According to r²SCAN, VHf2Se4S2 (C2/m, monoclinic) (remark: doubtful: it includes the strain energy of another functional's geometry) has an E_mix (ref. VHf2Se6 and VHf2S6, both P-31m) of 0.482 meV atom⁻¹.